{"compound": "amorphous InGaZnO_x (In/Ga/Zn molar ratio 1/3/6)", "system": "O atom (bonded to 1 In and 3 Zn; to 1 In, 1 Ga and 2 Zn without the defect; 3.60 Å from the defect) at an O vacancy (charge 0; the missing O was bonded to 2 Ga and 1 Zn; nearest metals Ga at 1.0 Å, Ga at 2.0 Å, Zn at 2.4 Å, Zn at 3.1 Å and Zn at 3.6 Å)", "method": "HSE06 on r2SCAN geometries", "remark": "such values missed their lab check; a learned potential made the glass; the sign means little, as η is near 1", "¹⁷O quadrupole coupling C_Q (eQV_zz/h) [MHz]": 1.79}
{"compound": "In-Zn-O in the amorphous phase (In:Zn at. ratio 2:1)", "system": "O atom (bonded to 3 In and 1 Zn; 3.71 Å from the defect) at an O vacancy holding one H (charge -1; as H on metal; the missing O was bonded to 2 In and 2 Zn; nearest metals Zn at 1.8 Å, In at 1.8 Å, Zn at 2.3 Å, In at 2.3 Å and Zn at 3.3 Å)", "method": "r²SCAN", "remark": "such values missed their lab check; a learned potential made the glass; the structure isn't a minimum in HSE06; it may ionize in a larger cell; metals trap two of the electrons, and in HSE06 such forms are almost never as stable as charge +1", "¹⁷O quadrupole coupling C_Q (eQV_zz/h) [MHz]": 2.81, "asymmetry parameter η of the electric field gradient tensor": 0.50}
{"compound": "amorphous InGaZnO_x (In/Ga/Zn molar ratio 2/3/1)", "system": "O atom (bonded to 3 In and 1 Ga; 2.66 Å from the defect) at an O vacancy with one H 4.2 Å away (charge -1; as H on metal; the missing O was bonded to 2 In and 2 Ga; the metals nearest to the vacant site are In at 1.6 Å, Zn at 1.8 Å, Ga at 1.9 Å, Ga at 3.1 Å and Ga at 3.6 Å)", "method": "r²SCAN", "remark": "such values missed their lab check; a learned potential made the glass; it may ionize in a larger cell; metals trap two of the electrons, and in HSE06 such forms are almost never as stable as charge +1", "¹⁷O quadrupole coupling C_Q (eQV_zz/h) [MHz]": -1.40, "asymmetry parameter η of the electric field gradient tensor": 0.39}
{"compound": "amorphous In-Ga oxide (In:Ga = 1:5)", "system": "O atom (bonded to 1 In and 2 Ga; 3.20 Å from the defect) at interstitial H (charge +1; as a hydroxyl; nearest metals Ga at 2.4 Å, Ga at 2.5 Å, Ga at 2.9 Å, In at 3.0 Å and Ga at 3.1 Å)", "method": "LAK on r2SCAN geometries", "remark": "such values missed their lab check; a learned potential made the glass; includes a lasting rearrangement of the glass", "¹⁷O quadrupole coupling C_Q (eQV_zz/h) [MHz]": 3.63}
{"compound": "In-Zn-O in the amorphous phase (In:Zn at. ratio 1:1)", "system": "O atom (bonded to 4 In; 3.13 Å from the defect) at an O vacancy (charge 0; the missing O was bonded to 4 In; nearest metals In at 1.4 Å, In at 2.0 Å, In at 2.4 Å, In at 2.5 Å and Zn at 3.3 Å)", "method": "HSE06 on r2SCAN geometries", "remark": "such values missed their lab check; a learned potential made the glass", "¹⁷O quadrupole coupling C_Q (eQV_zz/h) [MHz]": -1.09}
{"compound": "Ga-Zn-O in the amorphous phase (Ga:Zn at. ratio 1:1)", "system": "O atom (bonded to 1 Ga and 2 Zn; 1.64 Å from the defect) at interstitial H (charge -1; as a hydroxyl; nearest metals Zn at 2.3 Å, Zn at 2.5 Å, Zn at 2.6 Å, Zn at 2.6 Å and Ga at 2.8 Å)", "method": "HSE06 on r2SCAN geometries", "remark": "such values missed their lab check; a learned potential made the glass; metals trap two of the electrons", "¹⁷O quadrupole coupling C_Q (eQV_zz/h) [MHz]": 3.57}
{"compound": "Ga-Zn-O in the amorphous phase (Ga:Zn at. ratio 1:2)", "system": "O atom (bonded to 4 Zn; 3.74 Å from the defect) at an O vacancy (charge +2; the missing O was bonded to 1 Ga and 3 Zn; nearest metals Ga at 2.1 Å, Zn at 2.3 Å, Zn at 2.4 Å, Zn at 2.5 Å and Zn at 3.2 Å)", "method": "HSE06 on r2SCAN geometries", "remark": "such values missed their lab check; a learned potential made the glass", "¹⁷O quadrupole coupling C_Q (eQV_zz/h) [MHz]": 2.58}
{"compound": "In-Ga-O in the amorphous phase (In:Ga at. ratio 1:2)", "system": "O atom (bonded to 1 In and 2 Ga at 1.86 to 2.32 Å), pristine, quenched model 6", "method": "r²SCAN", "remark": "such values missed their lab check; a learned potential made the glass", "¹⁷O quadrupole coupling C_Q (eQV_zz/h) [MHz]": -4.66, "asymmetry parameter η of the electric field gradient tensor": 0.43}
{"compound": "In-Zn-O in the amorphous phase (In:Zn at. ratio 1:5)", "system": "O atom (bonded to 2 In and 2 Zn at 1.95 to 2.25 Å), pristine, quenched model 6", "method": "r²SCAN", "remark": "such values missed their lab check; a learned potential made the glass; the sign means little, as η is near 1", "¹⁷O quadrupole coupling C_Q (eQV_zz/h) [MHz]": -2.18, "asymmetry parameter η of the electric field gradient tensor": 0.98}
{"compound": "amorphous In-Ga-Zn oxide (In:Ga:Zn = 2:1:3)", "system": "O atom (bonded to 2 Ga and 1 Zn; 3.30 Å from the defect) at an O vacancy holding one H (charge -1; as H on metal; the missing O was bonded to 2 In and 2 Zn; nearest metals In at 2.2 Å, In at 2.3 Å, Zn at 2.4 Å, Ga at 2.9 Å and Zn at 3.0 Å)", "method": "LAK on r2SCAN geometries", "remark": "such values missed their lab check; a learned potential made the glass; it may ionize in a larger cell; metals trap two of the electrons, and in HSE06 such forms are almost never as stable as charge +1", "¹⁷O quadrupole coupling C_Q (eQV_zz/h) [MHz]": 5.09}
{"compound": "amorphous In-Zn oxide (In:Zn = 5:1)", "system": "O atom (bonded to 4 In; 3.60 Å from the defect) at an O vacancy (charge 0; the missing O was bonded to 3 In and 1 Zn; nearest metals In at 2.0 Å, In at 2.2 Å, In at 2.5 Å, Zn at 3.3 Å and In at 3.5 Å)", "method": "r²SCAN", "remark": "such values missed their lab check; a learned potential made the glass; it may ionize in a larger cell", "¹⁷O quadrupole coupling C_Q (eQV_zz/h) [MHz]": 1.89, "asymmetry parameter η of the electric field gradient tensor": 0.71}
{"compound": "amorphous InGaZnO4", "system": "O atom (bonded to 1 In, 1 Ga and 2 Zn; 2.88 Å from the defect) at an O vacancy holding one H (charge -1; as H on metal; the missing O was bonded to 1 In, 2 Ga and 1 Zn; nearest metals Zn at 1.9 Å, Ga at 1.9 Å, In at 2.5 Å, Ga at 2.9 Å and Ga at 3.1 Å)", "method": "LAK on r2SCAN geometries", "remark": "such values missed their lab check; a learned potential made the glass; it may ionize in a larger cell; metals trap two of the electrons, and in HSE06 such forms are almost never as stable as charge +1; includes a lasting rearrangement of the glass", "¹⁷O quadrupole coupling C_Q (eQV_zz/h) [MHz]": 2.27}
{"compound": "amorphous In-Ga-Zn oxide (In:Ga:Zn = 1:3:2)", "system": "O atom (bonded to 1 In, 1 Ga and 1 Zn; 3.56 Å from the defect) at an O vacancy (charge 0; the missing O was bonded to 2 Ga and 1 Zn; nearest metals Ga at 1.7 Å, Ga at 1.7 Å, Zn at 2.8 Å, Ga at 3.2 Å and Ga at 3.3 Å)", "method": "r²SCAN", "remark": "such values missed their lab check; a learned potential made the glass", "¹⁷O quadrupole coupling C_Q (eQV_zz/h) [MHz]": 4.75, "asymmetry parameter η of the electric field gradient tensor": 0.73}
{"compound": "amorphous InGaZnO_x (In/Ga/Zn molar ratio 1/1/2)", "system": "O atom (bonded to 2 Ga and 1 Zn; 3.30 Å from the defect) at interstitial H (charge -1; as a hydroxyl; nearest metals Ga at 2.3 Å, Zn at 2.5 Å, Ga at 2.5 Å, Ga at 2.8 Å and Zn at 3.0 Å)", "method": "LAK on r2SCAN geometries", "remark": "such values missed their lab check; a learned potential made the glass; metals trap two of the electrons, and in HSE06 such forms are almost never as stable as charge +1; includes a lasting rearrangement of the glass", "¹⁷O quadrupole coupling C_Q (eQV_zz/h) [MHz]": 4.76}
{"compound": "amorphous InGaZnO_x (In/Ga/Zn molar ratio 1/4/1)", "system": "O atom (bonded to 3 Ga; 2.85 Å from the defect) (the lower in coupling of 2 such) at an O vacancy holding one H (charge +1; as H on metal; the missing O was bonded to 3 Ga; nearest metals Ga at 1.7 Å, Ga at 1.9 Å, Ga at 2.4 Å, Ga at 3.6 Å and Ga at 3.8 Å)", "method": "r²SCAN", "remark": "such values missed their lab check; a learned potential made the glass", "¹⁷O quadrupole coupling C_Q (eQV_zz/h) [MHz]": 3.68, "asymmetry parameter η of the electric field gradient tensor": 0.18}
{"compound": "amorphous InGaZnO_x (In/Ga/Zn molar ratio 3/2/1)", "system": "O atom (bonded to 2 Ga and 1 Zn at 1.85 to 2.07 Å), pristine, quenched model 5", "method": "r²SCAN", "remark": "such values missed their lab check; a learned potential made the glass", "¹⁷O quadrupole coupling C_Q (eQV_zz/h) [MHz]": 5.71, "asymmetry parameter η of the electric field gradient tensor": 0.25}
{"compound": "Ga2O3 (amorphous)", "system": "O atom (bonded to 3 Ga; 3.08 Å from the defect) (the higher in coupling of 2 such) at an O vacancy holding one H (charge +1; as H on metal; the missing O was bonded to 3 Ga; nearest metals Ga at 1.6 Å, Ga at 2.8 Å, Ga at 3.0 Å, Ga at 3.1 Å and Ga at 3.3 Å)", "method": "HSE06 on r2SCAN geometries", "remark": "such values missed their lab check; a learned potential made the glass", "¹⁷O quadrupole coupling C_Q (eQV_zz/h) [MHz]": 6.68}
{"compound": "amorphous InGaZnO_x (In/Ga/Zn molar ratio 3/1/1)", "system": "O atom (bonded to 3 In and 1 Ga; 3.78 Å from the defect) at an O vacancy with one H 3.6 Å away (charge -1; as H on metal; the missing O was bonded to 2 In and 1 Zn; the metals nearest to the vacant site are In at 1.6 Å, In at 2.1 Å, In at 2.2 Å, Zn at 2.6 Å and Zn at 3.1 Å)", "method": "LAK on r2SCAN geometries", "remark": "such values missed their lab check; a learned potential made the glass; it may ionize in a larger cell; metals trap two of the electrons, and in HSE06 such forms are almost never as stable as charge +1; the sign means little, as η is near 1", "¹⁷O quadrupole coupling C_Q (eQV_zz/h) [MHz]": -2.35}
{"compound": "amorphous InGaZnO_x (In/Ga/Zn molar ratio 2/1/1)", "system": "O atom (bonded to 3 In and 1 Ga; to 2 In, 1 Ga and 1 Zn without the defect; 3.39 Å from the defect) at an O vacancy holding one H (charge -1; as H on metal; the missing O was bonded to 1 In, 1 Ga and 1 Zn; nearest metals Zn at 1.5 Å, Ga at 1.8 Å, In at 2.0 Å, Ga at 2.7 Å and Zn at 3.5 Å)", "method": "HSE06 on r2SCAN geometries", "remark": "such values missed their lab check; a learned potential made the glass; the structure isn't a minimum in HSE06; it may ionize in a larger cell; metals trap two of the electrons, and in HSE06 such forms are almost never as stable as charge +1", "¹⁷O quadrupole coupling C_Q (eQV_zz/h) [MHz]": 4.82}
{"compound": "amorphous In-Ga-Zn oxide (In:Ga:Zn = 1:1:4)", "system": "O atom (bonded to 2 In, 1 Ga and 1 Zn; 2.96 Å from the defect) at an O vacancy holding two H (charge +2; as one H on metal and a hydroxyl; the missing O was bonded to 2 In and 2 Zn; nearest metals In at 1.9 Å, Zn at 2.1 Å, Zn at 2.2 Å, Ga at 3.1 Å and In at 3.2 Å)", "method": "HSE06 on r2SCAN geometries", "remark": "such values missed their lab check; a learned potential made the glass", "¹⁷O quadrupole coupling C_Q (eQV_zz/h) [MHz]": -2.42}
{"compound": "amorphous InGaZnO_x (In/Ga/Zn molar ratio 2/1/2)", "system": "O atom (bonded to 3 In and 1 Ga; 2.82 Å from the defect) at interstitial H (charge -1; as a hydroxyl; nearest metals In at 2.6 Å, In at 2.6 Å, Zn at 2.8 Å, In at 2.9 Å and Zn at 3.1 Å)", "method": "HSE06 on r2SCAN geometries", "remark": "such values missed their lab check; a learned potential made the glass; it may ionize in a larger cell; metals trap two of the electrons, and in HSE06 such forms are almost never as stable as charge +1", "¹⁷O quadrupole coupling C_Q (eQV_zz/h) [MHz]": -2.85}
{"compound": "In-Ga-O in the amorphous phase (In:Ga at. ratio 3:1)", "system": "O atom (bonded to 1 In and 2 Ga; to 2 In and 2 Ga without the defect; 3.27 Å from the defect) at an O vacancy (charge +2; the missing O was bonded to 3 In and 1 Ga; nearest metals In at 1.9 Å, In at 2.2 Å, Ga at 2.4 Å, In at 2.6 Å and In at 3.3 Å)", "method": "LAK on r2SCAN geometries", "remark": "such values missed their lab check; a learned potential made the glass", "¹⁷O quadrupole coupling C_Q (eQV_zz/h) [MHz]": 2.60}
{"compound": "In-Zn-O in the amorphous phase (In:Zn at. ratio 1:2)", "system": "O atom (bonded to 2 In and 2 Zn; 2.85 Å from the defect) at interstitial H (charge +1; as a hydroxyl; nearest metals Zn at 2.4 Å, Zn at 2.5 Å, In at 2.7 Å, In at 2.7 Å and Zn at 3.0 Å)", "method": "r²SCAN", "remark": "such values missed their lab check; a learned potential made the glass", "¹⁷O quadrupole coupling C_Q (eQV_zz/h) [MHz]": 2.60, "asymmetry parameter η of the electric field gradient tensor": 0.52}
{"compound": "amorphous Ga-Zn oxide (Ga:Zn = 2:1)", "system": "O atom (of a hydroxyl; neighbours Ga at 1.91 Å (which has 5 O), Zn at 1.93 Å (4 O); H at 0.984 Å; 0.98 Å from the defect) at interstitial H (charge +1; as a hydroxyl; nearest metals Ga at 2.4 Å, Ga at 2.5 Å, Zn at 2.5 Å, Ga at 2.6 Å and Ga at 3.4 Å)", "method": "r²SCAN", "remark": "such values missed their lab check; a learned potential made the glass; includes a lasting rearrangement of the glass", "¹⁷O quadrupole coupling C_Q (eQV_zz/h) [MHz]": -5.59, "asymmetry parameter η of the electric field gradient tensor": 0.74}